Calculated properties

We ran r2SCAN+rVV10 on Sn₁₂RaTe₁₃ (space group P1, triclinic) and found that its elastic shear modulus is 17 GPa and its Young's modulus is 43 GPa.

When Dy₅CoB₆O₁₈ (space group P3̄, trigonal) is calculated with r²SCAN, the elastic shear modulus is 64 GPa and the Young's modulus is 169 GPa.

When K2NiF4-type VSr₂O₄ is calculated with r2SCAN+U, the elastic shear modulus is 74 GPa and the Young's modulus is 186 GPa.

We ran r²SCAN on Ti5Ta3Al2B8C2 (space group P63/mmc) and found that its elastic shear modulus is 194 GPa and its Young's modulus is 451 GPa.

We ran r2SCAN+rVV10 on Re₂Mn₃O₁₀ (space group R3̄m, rhombohedral) and found that its elastic shear modulus is 11 GPa and its Young's modulus is 29 GPa.

When rhombohedral yttrium oxyfluoride is calculated with r²SCAN, the elastic shear modulus is 70 GPa and the Young's modulus is 180 GPa.

When Ga₈In₂Pt₂Ni₃ (space group R3̄m, rhombohedral) is calculated with r²SCAN, the elastic shear modulus is 28 GPa and the Young's modulus is 78 GPa.

We ran r2SCAN+rVV10 on Ti₈Cu₂Se₁₆I (space group R3m, rhombohedral) and found that its elastic shear modulus is 12 GPa and its Young's modulus is 33 GPa.

We ran r2SCAN+rVV10 on Ta₃Co₂NiTe₆ (space group P31m, trigonal) and found that its elastic shear modulus is 24 GPa and its Young's modulus is 62 GPa.

We ran r²SCAN on CoYbGe₂ (space group Cmcm, orthorhombic) and found that its elastic shear modulus is 33 GPa and its Young's modulus is 90 GPa.

We ran r²SCAN on CsSiAsTe (space group P1̄, triclinic) and found that its elastic shear modulus is 7 GPa and its Young's modulus is 17 GPa.

We ran r²SCAN on NiZr₃ (space group Cmcm, orthorhombic) and found that its elastic shear modulus is 32 GPa and its Young's modulus is 88 GPa.